SrLaAgS3 (space group C2/m) by r2SCAN+rVV10 -> single-crystal elastic constant C11 82.7 GPa, single-crystal elastic constant C12 33.4 GPa, single-crystal elastic constant C13 43.9 GPa, single-crystal elastic constant C22 111 GPa, single-crystal elastic constant C23 46.3 GPa, single-crystal elastic constant C33 93.6 GPa
Ti4SnC2Te (space group P-6m2) by DFT (r2SCAN) -> single-crystal elastic constant C11 265 GPa, single-crystal elastic constant C12 93.0 GPa, single-crystal elastic constant C13 75.4 GPa, single-crystal elastic constant C33 270 GPa, single-crystal elastic constant C44 99.7 GPa